First-principles data

Compound	System	Theory	Remark	Shift of the onset of the O K-edge absorption (relative to the same atom without the defect) [eV]	Shift of the centroid of the O K-edge absorption (relative to the same atom without the defect) [eV]
amorphous In-Ga-Zn oxide (In:Ga:Zn = 3:1:2)	O atom (neighbours Ga at 1.91 Å (which has 4 O), In at 2.14 Å (5 O), In at 2.14 Å (5 O); 2.58 Å from the defect) at an O vacancy (charge +2; the missing O was bonded to 3 In; nearest metals In at 2.1 Å, In at 2.2 Å, In at 2.6 Å, In at 2.7 Å and Zn at 3.6 Å)	r2SCAN with a full core hole	such values missed their lab check; a learned potential made the glass	-0.09	-0.16
amorphous InGaZnO4	O atom (neighbours Ga at 1.86 Å (which has 4 O), Zn at 1.91 Å (4 O), Zn at 2.10 Å (5 O), Ga at 2.29 Å (5 O); 2.37 Å from the defect) at an O vacancy (charge +2; the missing O was bonded to 2 In, 1 Ga and 1 Zn; nearest metals Ga at 2.2 Å, Zn at 2.4 Å, In at 2.4 Å, In at 3.0 Å and Zn at 3.4 Å)	r2SCAN with half a core hole	such values missed their lab check; a learned potential made the glass	-0.71	-0.43
amorphous In-Ga oxide (In:Ga = 1:1)	O atom (of a hydroxyl; neighbours In at 2.17 Å (which has 5 O), In at 2.34 Å (6 O), In at 2.59 Å (7 O); H at 0.980 Å; 0.98 Å from the defect) at interstitial H (charge +1; as a hydroxyl; nearest metals In at 2.7 Å, In at 2.7 Å, In at 2.9 Å, Ga at 2.9 Å and In at 3.0 Å)	LAK with a full core hole on r2SCAN geometries	such values missed their lab check; a learned potential made the glass	2.27	0.91
amorphous In-Zn-O with In:Zn = 1:3	O atom (of a hydroxyl; neighbours Zn at 1.94 Å (which has 4 O), Zn at 1.97 Å (4 O), Zn at 2.09 Å (4 O); H at 1.015 Å; 1.02 Å from the defect) at interstitial H (charge +1; as a hydroxyl; nearest metals Zn at 2.4 Å, Zn at 2.5 Å, Zn at 2.5 Å, Zn at 2.5 Å and In at 2.6 Å)	LAK with a full core hole on r2SCAN geometries	such values missed their lab check; a learned potential made the glass	1.91	1.23
amorphous In-Zn oxide (In:Zn = 1:1)	O atom (neighbours Zn at 1.94 Å (which has 4 O), In at 2.09 Å (5 O), In at 2.24 Å (6 O), Zn at 2.27 Å (4 O); 1.68 Å from the defect) at an O vacancy (charge +2; the missing O was bonded to 1 In and 3 Zn; nearest metals Zn at 1.9 Å, In at 2.1 Å, Zn at 2.2 Å, Zn at 3.1 Å and Zn at 3.2 Å)	LAK with a full core hole on r2SCAN geometries	such values missed their lab check; a learned potential made the glass	-0.59	-0.05
amorphous In-Ga-Zn oxide (In:Ga:Zn = 1:1:2)	O atom (neighbours Zn at 1.88 Å (which has 3 O), Zn at 2.09 Å (4 O), In at 2.13 Å (5 O), In at 2.26 Å (6 O); 2.23 Å from the defect) at an O vacancy (charge +2; the missing O was bonded to 1 Ga and 2 Zn; nearest metals Zn at 1.9 Å, Zn at 2.1 Å, Ga at 2.6 Å, Ga at 3.1 Å and Zn at 3.2 Å)	LAK with a full core hole on r2SCAN geometries	such values missed their lab check; a learned potential made the glass	0.08	-0.03
amorphous In-Ga-Zn oxide (In:Ga:Zn = 1:3:2)	O atom (neighbours Ga at 1.93 Å (which has 4 O), Ga at 1.96 Å (3 O), Ga at 2.01 Å (4 O), In at 2.41 Å (5 O); 2.36 Å from the defect) at an O vacancy (charge 0; the missing O was bonded to 3 Ga; nearest metals Ga at 1.4 Å, Ga at 1.7 Å, Ga at 2.1 Å, Ga at 3.5 Å and Ga at 3.5 Å)	LAK with a full core hole on r2SCAN geometries	such values missed their lab check; a learned potential made the glass	-0.20	-0.33
amorphous phase of In-Ga-Zn-O with 10:1:1 cation stoichiometry	O atom (of a hydroxyl; neighbours In at 2.24 Å (which has 5 O), In at 2.29 Å (6 O), In at 2.34 Å (6 O); H at 0.974 Å; 0.97 Å from the defect) at interstitial H (charge +1; as a hydroxyl; nearest metals In at 2.6 Å, In at 2.7 Å, In at 2.8 Å, Ga at 3.0 Å and In at 3.2 Å)	r2SCAN with a full core hole	such values missed their lab check; a learned potential made the glass	2.37	0.89
amorphous In-Ga-Zn oxide (In:Ga:Zn = 4:2:3)	O atom (neighbours In at 2.01 Å (which has 4 O), In at 2.17 Å (6 O), In at 2.30 Å (6 O), Zn at 2.32 Å (5 O); 2.28 Å from the defect) at an O vacancy (charge +2; the missing O was bonded to 2 In and 1 Zn; nearest metals Zn at 2.0 Å, In at 2.4 Å, In at 2.6 Å, In at 3.1 Å and Zn at 3.1 Å)	r2SCAN with a full core hole	such values missed their lab check; a learned potential made the glass	-0.67	0.10
amorphous phase of In-Ga-Zn-O with 2:1:1 cation stoichiometry	O atom (neighbours Ga at 1.89 Å (which has 4 O), In at 2.07 Å (4 O), In at 2.30 Å (6 O); 2.07 Å from the defect) at an O vacancy (charge +2; the missing O was bonded to 4 In; nearest metals In at 2.1 Å, In at 2.2 Å, In at 2.6 Å, In at 2.9 Å and In at 3.5 Å)	r2SCAN with a full core hole	such values missed their lab check; a learned potential made the glass	-0.61	-0.39
amorphous In-Ga-Zn oxide (In:Ga:Zn = 4:1:1)	O atom (neighbours In at 2.06 Å (which has 5 O), In at 2.13 Å (5 O), In at 2.21 Å (5 O), In at 2.45 Å (5 O); 2.4 Å from the defect) at an O vacancy (charge +2; the missing O was bonded to 2 In and 2 Ga; nearest metals Ga at 2.2 Å, In at 2.3 Å, In at 2.5 Å, Ga at 2.8 Å and Zn at 3.3 Å)	LAK with a full core hole on r2SCAN geometries	such values missed their lab check; a learned potential made the glass; includes a lasting rearrangement of the glass	0.08	-0.12
amorphous In-Ga-Zn oxide (In:Ga:Zn = 5:1:3)	O atom (of a hydroxyl; neighbours In at 2.19 Å (which has 6 O), In at 2.21 Å (6 O), In at 2.44 Å (6 O); H at 0.966 Å; 0.97 Å from the defect) at interstitial H (charge +1; as a hydroxyl; nearest metals Zn at 2.3 Å, In at 2.6 Å, In at 2.7 Å, In at 2.7 Å and Zn at 3.0 Å)	r2SCAN with half a core hole	such values missed their lab check; a learned potential made the glass	2.30	1.46
amorphous phase of In-Ga-Zn-O with 5:1:6 cation stoichiometry	O atom (neighbours Zn at 1.87 Å (which has 4 O), In at 2.03 Å (5 O), In at 2.14 Å (6 O); 2.9 Å from the defect) at an O vacancy (charge +2; the missing O was bonded to 2 In and 1 Ga; nearest metals In at 2.2 Å, Ga at 2.5 Å, Zn at 3.2 Å, Zn at 3.3 Å and In at 3.3 Å)	LAK with a full core hole on r2SCAN geometries	such values missed their lab check; a learned potential made the glass; includes a lasting rearrangement of the glass	-0.46	0.12
amorphous phase of In-Ga-Zn-O with 1:3:6 cation stoichiometry	O atom (neighbours Ga at 1.86 Å (which has 4 O), Ga at 1.98 Å (4 O), Zn at 2.06 Å (4 O), Zn at 2.08 Å (4 O); 3.01 Å from the defect) at an O vacancy (charge 0; the missing O was bonded to 2 Ga and 1 Zn; nearest metals Ga at 1.3 Å, Ga at 1.7 Å, Zn at 2.3 Å, Ga at 3.1 Å and Zn at 3.1 Å)	LAK with a full core hole on r2SCAN geometries	such values missed their lab check; a learned potential made the glass	0.18	-0.03
amorphous In-Ga-O with In:Ga = 3:1	O atom (neighbours Ga at 1.84 Å (which has 4 O), In at 2.10 Å (6 O), In at 2.17 Å (6 O); 2.51 Å from the defect) at an O vacancy (charge 0; the missing O was bonded to 1 In and 2 Ga; nearest metals Ga at 1.5 Å, In at 1.9 Å, Ga at 2.4 Å, Ga at 2.7 Å and Ga at 3.5 Å)	r2SCAN with half a core hole	such values missed their lab check; a learned potential made the glass	-0.38	-0.43
amorphous phase of In-Ga-Zn-O with 1:1:4 cation stoichiometry	O atom (neighbours Zn at 1.92 Å (which has 4 O), Zn at 2.00 Å (4 O), Zn at 2.01 Å (4 O), Zn at 2.05 Å (4 O); 2.42 Å from the defect) at an O vacancy (charge +2; the missing O was bonded to 1 Ga and 3 Zn; nearest metals Zn at 2.2 Å, Zn at 2.4 Å, Ga at 2.4 Å, Zn at 2.6 Å and Ga at 3.1 Å)	r2SCAN with a full core hole	such values missed their lab check; a learned potential made the glass	0.00	-0.26
Ga2O3 (amorphous)	O atom (neighbours Ga at 1.85 Å (which has 4 O), Ga at 1.89 Å (5 O), Ga at 2.04 Å (5 O); 2.37 Å from the defect) at an O vacancy (charge +2; the missing O was bonded to 3 Ga; nearest metals Ga at 2.1 Å, Ga at 2.1 Å, Ga at 2.3 Å, Ga at 2.7 Å and Ga at 3.1 Å)	r2SCAN with half a core hole	such values missed their lab check; a learned potential made the glass	0.20	-0.08
amorphous phase of In-Ga-Zn-O with 2:1:2 cation stoichiometry	O atom (neighbours Ga at 1.83 Å (which has 4 O), Ga at 1.95 Å (5 O), In at 2.21 Å (6 O); 3.92 Å from the defect) at an O vacancy (charge 0; the missing O was bonded to 2 In, 1 Ga and 1 Zn; nearest metals Zn at 1.5 Å, In at 1.9 Å, Ga at 2.5 Å, In at 2.6 Å and Zn at 3.1 Å)	r2SCAN with half a core hole	such values missed their lab check; a learned potential made the glass	-0.31	0.04
amorphous phase of In-Ga-Zn-O with 3:1:1 cation stoichiometry	O atom (of a hydroxyl; neighbours In at 2.28 Å (which has 6 O), In at 2.30 Å (6 O), In at 2.31 Å (6 O); H at 0.977 Å; 0.98 Å from the defect) at interstitial H (charge +1; as a hydroxyl; nearest metals In at 2.6 Å, Zn at 2.7 Å, In at 2.7 Å, Ga at 2.7 Å and In at 2.8 Å)	r2SCAN with a full core hole	such values missed their lab check; a learned potential made the glass	1.67	0.73